We ran r2SCAN on SrMg2N2 in P-3m1 and found that its electron effective mass is 0.39 m_e.

We ran r²SCAN+rVV10 on GdIrBr6 in C2 and found that its electron effective mass is 2.20 m_e.

When Na3BaSr2BiSb2 in Amm2 is calculated with r²SCAN+rVV10, the electron effective mass is 0.33 m_e.

We ran r2SCAN on cubic perovskite sodium tantalate and found that its electron effective mass is 0.46 m_e.

When potassium magnesium chloride in Pm-3m is calculated with r2SCAN, the electron effective mass is 0.39 m_e.

We ran r²SCAN+rVV10 on TlCaNdCl6 in P-31c and found that its electron effective mass is 2.50 m_e.

We ran r²SCAN+rVV10 on MgBr6 in P-1 and found that its electron effective mass is 0.44 m_e.

We ran r²SCAN+U on MgV4O10·4H2O in P-1 and found that its electron effective mass is 8.60 m_e.

When C15H14N2O2S in P-1 is calculated with r²SCAN+rVV10, the electron effective mass is 11.00 m_e.

When K2Ba2NpO6 in C2/m is calculated with r2SCAN, the electron effective mass is 11.00 m_e.

We ran r2SCAN on Cs2TlRhF6 in Fm-3m and found that its electron effective mass is 1.30 m_e.

We ran r2SCAN on InTa3O9 in Pnma and found that its electron effective mass is 1.50 m_e.